[hybrid DFT (HSE06)] Cs2KAsBr6 in No. 225: theoretical smallest valence-to-conduction band separation at the same k-point = 3.67 eV